Computed values

With r²SCAN, we obtain for a (10-11) slab of Pt$_{2}$CeB (P6$_{2}$22, No. 180) (Ce termination above CePt) a work function Φ of 2.3 eV.
With HSE, we obtain for Ba on Hf's site next to Si on Hf's site in monoclinic HfO2 (P21/c) (remark: shallow levels aren't counted) a lowest stable charge state of -2 e.
With r2SCAN with HSE06 band edges, we obtain for Ga on Ge's site in Ge7Si9 (Pm) (site 1a at 0.63 0 0.63, in the growth that favours it most) a defect formation energy at the valence band maximum (q = 0) of 0.56 eV and a defect formation energy at the valence band maximum (q = -1) of 0.58 eV.
With r²SCAN, we obtain for the (10-11) surface of Li2Pd (P6/mmm) (ending in Li over Pd) a Li surface-atom displacement along the outward normal, referenced to the slab center of 0.42 Å.
With HSE, we obtain for a (1 0 1) slab of KSnC$_{2}$O$_{4}$F (P2$_{1}$/c, No. 14) (2 O (out of 3 O) termination above SnC, C, O (out of 3 O) and OF, from the bulk band edges) an ionisation energy of 6.5 eV.
Calculations on the V$_{\mathrm{O}}$ defect in Ba$_{2}$OTe (P4/nmm, No. 129) with r2SCAN+rVV10 with HSE06 band edges (remark: further charges may be stable) yield a number of unpaired electrons in the +2 charge state of 0.00 and a number of unpaired electrons in the +1 charge state of 1.
With r2SCAN with HSE06 band edges, we obtain for N on O's site in Nb9O21(PO4) (I-4) (site 8g at 0.05 0.12 -0.0) (remark: By its imaginary polar vibration the perfect crystal would distort at 0 K, and these numbers are for the undistorted form) a (+3/+2) level relative to the valence band maximum of 1.71 eV and a (+3/+2) level's depth below the conduction band minimum of 1.98 eV.
With r²SCAN, we obtain for the (001) surface of CaAgPO4 (Cmcm) (ending in half a plane of Ca over O) a Ca surface-atom displacement along the outward normal, referenced to the slab center of -0.34 Å.
Calculations on the Be$_{\mathrm{C}}$-Mg$_{\mathrm{C}}$ associate in cubic diamond (C) with HSE yield a binding energy of the complex for (Be$_{\mathrm{C}}$–Mg$_{\mathrm{C}}$)$^{•}$ formed from Be$_{\mathrm{C}}^{×}$ + Mg$_{\mathrm{C}}^{•}$ (positive if bound) of 5.70 eV, a binding energy of the complex for (Be$_{\mathrm{C}}$–Mg$_{\mathrm{C}}$)$^{×}$ formed from Be$_{\mathrm{C}}$′ + Mg$_{\mathrm{C}}^{•}$ (positive if bound) of 6.41 eV, a binding energy of the complex for (Be$_{\mathrm{C}}$–Mg$_{\mathrm{C}}$)′ formed from Be$_{\mathrm{C}}$′ + Mg$_{\mathrm{C}}^{×}$ (positive if bound) of 5.45 eV and a binding energy of the complex for (Be$_{\mathrm{C}}$–Mg$_{\mathrm{C}}$)′′ formed from Be$_{\mathrm{C}}$′ + Mg$_{\mathrm{C}}$′ (positive if bound) of 4.38 eV.
With r2SCAN+rVV10, we obtain for the (20-1) surface of Mn2NbSe6 (C2/m) (ending in 2 Se over Se) a surface energy σ of 0.2 J/m2.
Calculations on the (01-12) surface of Pd3CuAl4 (R3) (ending in Al over PdAl and Pd) with r²SCAN yield a work function Φ of 4.7 eV.
Calculations on the Ga$_{\mathrm{Ta}}$ defect in TaGaSrO$_{5}$ (C2/c, No. 15) (in the growth regime where the defect forms most readily) with r2SCAN with HSE06 band edges yield a defect formation energy at the valence band maximum (q = +1) of 1.84 eV, a defect formation energy at the valence band maximum (q = -1) of 4.53 eV and a defect formation energy at the valence band maximum (q = -2) of 6.35 eV.
With r²SCAN, we obtain for the (210) surface of CaCr2Al10 (P4/nmm) (ending in Al (out of 4 Al) over Cr (out of CrAl), Al (out of CrAl), 3 Al (out of 4 Al) and 2 Al) a mean in-plane tensile surface stress of 0.7 N/m.
With r2SCAN+rVV10, we obtain for a self-trapped hole (STH) in InSb$_{2}$S$_{4}$Cl (C2/m, No. 12) (remark: no self-trapped carrier was found) a self-trapping energy of 0.00 eV.
Calculations on the (001) surface of CoSi2 (Cmce) (ending in half a plane of Si over Si) with r²SCAN yield a mean in-plane tensile surface stress of -0.1 N/m.
Calculations on a (1 0 1) slab of AlGaCu$_{2}$Se$_{4}$ (I-4, No. 82) (Se termination above Al, Se and Ga, from the bulk band edges) with HSE yield an electron affinity χ of 4.1 eV.
With HSE, we obtain for the (010) surface of Ba5CaTe6 (C2/m) (ending in 2 Ba over 2 Te, from the bulk band edges) an ionisation energy of 4.5 eV.
With HSE, we obtain for a (10-10) slab of Ta$_{2}$CdBa$_{3}$O$_{9}$ (P-3m1, No. 164) (a half layer of BaCdO termination above 2 O, from the bulk band edges) an electron affinity χ of 0.7 eV.
Calculations on a (1 0 0) slab of Pt$_{8}$Co (I4/mmm, No. 139) (3 Pt termination above CoPt$_{2}$) with r²SCAN yield a Pt surface-atom displacement along the outward normal, referenced to the slab center of -0.08 Å.
Calculations on O vacancy in MgSn2O3 (Pnma) (site 4c at 0.09 0.25 0.05, in the growth that favours it most) with r2SCAN with HSE06 band edges (remark: further charges may be stable) yield a defect formation energy at the valence band maximum (q = +2) of 0.87 eV, a defect formation energy at the valence band maximum (q = +1) of 1.18 eV and a defect formation energy at the valence band maximum (q = 0) of 1.74 eV.
Calculations on a (1 0 0) slab of Ni$_{8}$Fe (I4/mmm, No. 139) (3 Ni termination above FeNi$_{2}$) with r²SCAN yield a work function Φ of 4.4 eV.
With HSE, we obtain for the (001) surface of Zn2Te3O8 (C2/c) (ending in O over Te, from the bulk band edges) an electron affinity χ of 1.9 eV.
Calculations on the (10-11) surface of Hf5Al2C3 (R-3m) (ending in Hf over C, Al, Hf and Hf) with r²SCAN yield a work function Φ of 3.5 eV.
Calculations on a (10-110) slab of Sr$_{2}$N (R-3m, No. 166) (Sr termination above N) with r2SCAN+rVV10 yield a mean in-plane tensile surface stress of 0.5 N/m.